Compound  Theory  Remark  Energy barrier for the surface reaction from the adsorbed initial state [eV]
Ta(N(CH3)2)(NH3)* → Ta(NH3)* + N(CH3)2* on the N-terminated ε-TaN(10-11) surface  rev-vdW-DF2  this method missed its lab check  0.86
MoO2(NH2)Cl2* dissociation to MoO2(NH)Cl2* and H* on the Mo/N termination of β-Mo2N(001)  RPBE//rev-vdW-DF2  -  1.68